elementary step *Al(CH3)3F + *MoOF3 → *Al(CH3)2F + *MoO(CH3)F3 on the Mo(110) surface by harmonic transition-state theory on rev-vdW-DF2 (remark: this method missed its lab check on barriers; a pose with a barely broken bond is lower; only an estimate, as no saddle converged; further bonds break past the saddle) => log10 of the reverse rate constant in s⁻¹ at 300 °C, per site at unit coverages 7.4
splitting of adsorbed SiF3I into adsorbed SiF2I and one fluorine adatom on the silicon-terminated (10-11) plane of hexagonal MoSi2 by harmonic transition-state theory on RPBE//rev-vdW-DF2 (remark: a lower path, on which other bonds change too, may exist; further bonds break past the saddle) => log10 of the reverse rate constant in s⁻¹ at 300 °C, per site at unit coverages -1.7, log10 of the reaction probability per incident gas molecule at 300 °C -18.3